Calculated properties

Calculations on a neutral vacant palladium site (Va_Pd) (next to 3 Ag and 9 Pd) in rhombohedral Pd4Ag [R-3m] (supercell of 35 atoms, under palladium-rich conditions) with PBEsol yield a formation energy E_f of 1.47 eV.
With PBEsol, we obtain for a neutral vacant tin site (Va_Sn) in rhombohedral Pd5Sn [R32] (supercell of 24 atoms, under tin-rich conditions) a formation energy E_f of 3.89 eV.
Calculations on a neutral vacant calcium site (Va_Ca) in cubic ordered Sr0.5Ca0.5Ga2 [F-43m] (48-site supercell, all Δμ = 0 relative to the elemental phases) with PBEsol (remark: doubtful) yield a formation energy E_f of 1.66 eV.
With r2SCAN+SOC, we obtain for a neutral vacant ruthenium site (Va_Ru) (8-fold site) in tetragonal Ru3CoAl4 [P4/mmm] (32-site supercell, all Δμ = 0 relative to the elemental phases) a formation energy E_f of 1.46 eV.
Calculations on a neutral vacant aluminum site (Va_Al) in hexagonal ordered Sc1.5Al0.5N [P63/mmc] (48-site supercell, all Δμ = 0 relative to the elemental phases) with LDA (remark: doubtful: it includes the strain energy of another functional's geometry) yield a formation energy E_f of 2.17 eV.
Calculations on a neutral vacant scandium site (Va_Sc) in cubic ScTaRuIr [F-43m] (32-site supercell, all Δμ = 0 relative to the elemental phases) with r2SCAN+SOC yield a formation energy E_f of 2.11 eV.
With LDA, we obtain for a neutral sulfur-on-molybdenum antisite defect (S_Mo) in hexagonal ordered W0.75Mo0.25S2 [P-6m2] (48-site supercell, all Δμ = 0 relative to the elemental phases) (remark: doubtful: it includes the strain energy of another functional's geometry) a formation energy E_f of 5.68 eV.
With r2SCAN, we obtain for a neutral Mg-on-As antisite (6-fold site) in MgRu6As4 [P-6m2] (33-atom cell, from the pure elements) a formation energy E_f of 2.78 eV.
Calculations on a neutral vacant sulfur site (Va_S) (site 1 of 3) in rhombohedral Mg2Cd2S3Se [R3m] (32-site supercell, all Δμ = 0 relative to the elemental phases) with PBEsol yield a formation energy E_f of 3.51 eV.
Calculations on a neutral vacant chlorine site (Va_Cl) in triclinic Hg3As2Cl2 [P-1] (35-site supercell, all Δμ = 0 relative to the elemental phases) with r2SCAN+D4 (remark: doubtful: it includes the strain energy of another functional's geometry) yield a formation energy E_f of 2.74 eV.
Calculations on a neutral Ta vacancy in Ta4Nb [I4/m] (25-atom cell, Nb-rich) with r2SCAN yield a formation energy E_f of 3.24 eV.
Calculations on a neutral Pd vacancy (site 3 of 3) in Pd5Au2Cu [Pbam] (32-atom cell, from the pure elements) with PBEsol yield a formation energy E_f of 1.32 eV.
With HSE06, we obtain for a neutral vacant tellurium site (Va_Te) (site 3 of 3) in monoclinic Cu2GeTe3 [Cc] (36-site supercell, all Δμ = 0 relative to the elemental phases) (remark: doubtful: it includes the strain energy of another functional's geometry) a formation energy E_f of 1.31 eV.
With r2SCAN+D3(BJ)-ATM, we obtain for a neutral vacant aluminum site (Va_Al) (site 2 of 2) in orthorhombic ordered In0.25Al0.75N [Amm2] (32-site supercell, all Δμ = 0 relative to the elemental phases) a formation energy E_f of 8.97 eV.
Calculations on a neutral C interstitial in Ir3Pt [I4/mmm] (32-atom cell, Pt-rich) with optB86b-vdW (remark: doubtful: it includes the strain energy of another functional's geometry) yield a formation energy E_f of 2.41 eV.
With MACE-MPA-0 (machine-learned potential), we obtain for a neutral interstitial hydrogen atom (H_i) in tetragonal ordered Ba0.75Sr0.25Mg [P4/mmm] (32-site supercell, all Δμ = 0 relative to the elemental phases) a formation energy E_f of -0.48 eV.
Calculations on a neutral germanium-on-platinum antisite defect (Ge_Pt) (site 3 of 3) in tetragonal Ca2Pt4NiGe3 [P-4m2] (30-site supercell, all Δμ = 0 relative to the elemental phases) with OFR2 (remark: doubtful: it includes the strain energy of another functional's geometry) yield a formation energy E_f of 0.95 eV.
Calculations on a neutral Ti interstitial in ZrTi2VS8 [P-1] (36-atom cell, from the pure elements) with HSE06 (remark: doubtful: it includes the strain energy of another functional's geometry) yield a formation energy E_f of -6.47 eV.
With PET-OMat-S (machine-learned potential), we obtain for a neutral vacant tantalum site (Va_Ta) (3-fold site) in monoclinic Ta4IrC2 [P21/m] (28-site supercell, all Δμ = 0 relative to the elemental phases) a formation energy E_f of 3.52 eV.
Calculations on a neutral vacant rhodium site (Va_Rh) in tetragonal ScRhIn5 [P4/mmm] (28-site supercell, all Δμ = 0 relative to the elemental phases) with PBEsol yield a formation energy E_f of 1.58 eV.
With SevenNet-l3i5 (machine-learned potential), we obtain for a neutral vacant yttrium site (Va_Y) (18-fold site) in hexagonal YCo3Ga2 [P6/mmm] (36-site supercell, all Δμ = 0 relative to the elemental phases) a formation energy E_f of 3.66 eV.
Calculations on a neutral vacant gallium site (Va_Ga) (site 4 of 6) in trigonal Ga6PSb5 [P3m1] (36-site supercell, all Δμ = 0 relative to the elemental phases) with vdW-DF2 (remark: doubtful: it includes the strain energy of another functional's geometry) yield a formation energy E_f of 0.40 eV.
With PBEsol, we obtain for a neutral palladium-on-nickel antisite defect (Pd_Ni) in a sheet of TaPdNiTe3 (36-site supercell, all Δμ = 0 relative to the elemental phases) a formation energy E_f of 0.17 eV.
With PET-OMat-S (machine-learned potential), we obtain for a neutral vacant molybdenum site (Va_Mo) in tetragonal MoFe4 [I4/m] (supercell of 25 atoms, under molybdenum-rich conditions) a formation energy E_f of 2.31 eV.